Computed values

[r2SCAN+U] NaGdCu2F8 (I422, no. 97): shear modulus G = 32 GPa, elastic modulus = 84 GPa
[DFT (r2SCAN)] PaO2 (Fm-3m): shear modulus G = 111 GPa, elastic modulus = 284 GPa
[DFT (r2SCAN)] Ag4(SO4)Te (P2_13, no. 198): shear modulus G = 16 GPa, elastic modulus = 43 GPa
[DFT (r2SCAN)] Ba6N3H2Br (P-3m1, no. 164): shear modulus G = 20 GPa, elastic modulus = 50 GPa
[DFT (r2SCAN)] Ti2NiRh5 (Pbam, no. 55): shear modulus G = 129 GPa, elastic modulus = 330 GPa
[DFT (r2SCAN)] GdCo2B6 (Immm, no. 71): shear modulus G = 155 GPa, elastic modulus = 381 GPa
[DFT (r2SCAN)] Ti3GaC (Cmcm, no. 63): shear modulus G = 115 GPa, elastic modulus = 278 GPa
[DFT (r2SCAN)] HfZr3C2 (R-3m, no. 166): shear modulus G = 74.5 GPa, elastic modulus = 189 GPa
[DFT (r2SCAN)] Li5IrZn2 (R-3m, no. 166): shear modulus G = 16 GPa, elastic modulus = 43 GPa
[DFT (r2SCAN)] ZrCoSn (P-62m): shear modulus G = 78 GPa, elastic modulus = 197 GPa
[r2SCAN+U] Li2VF6 (P4_2/mnm, no. 136): shear modulus G = 34 GPa, elastic modulus = 85 GPa
[DFT (r2SCAN)] NbSi (Cmcm, no. 63): shear modulus G = 106 GPa, elastic modulus = 271 GPa
[DFT (r2SCAN)] SrCu6As4 (P-6m2): shear modulus G = 23 GPa, elastic modulus = 64 GPa
[r2SCAN+U] ScV2O6 (Cm): shear modulus G = 32.7 GPa, elastic modulus = 80 GPa
[DFT (r2SCAN)] ZnSO4 (I-4): shear modulus G = 10 GPa, elastic modulus = 25 GPa
[r2SCAN+rVV10] K2TeS4 (C2/m, no. 12): shear modulus G = 14 GPa, elastic modulus = 36 GPa
[DFT (r2SCAN)] MgAl2GeN4 (I-42m): shear modulus G = 109 GPa, elastic modulus = 275 GPa
[DFT (r2SCAN)] CdGa4P4S (R3m, no. 160): shear modulus G = 46 GPa, elastic modulus = 117 GPa
[DFT (r2SCAN)] MgAl2SiN4 (Pmn2_1, no. 31): shear modulus G = 123 GPa, elastic modulus = 306 GPa
[DFT (r2SCAN)] Mg2In (P-62m, no. 189): shear modulus G = 18 GPa, elastic modulus = 48 GPa
[DFT (r2SCAN)] Zn2GeS4 (I-4): shear modulus G = 31 GPa, elastic modulus = 77 GPa
[r2SCAN+D4] Si2H2S3 (P-42_1c, no. 114): shear modulus G = 8 GPa, elastic modulus = 20 GPa
[r2SCAN+U] AgMnF6 (P-1): shear modulus G = 18 GPa, elastic modulus = 45 GPa
[DFT (r2SCAN)] Co3RuGa4 (Pmmm): shear modulus G = 100 GPa, elastic modulus = 252 GPa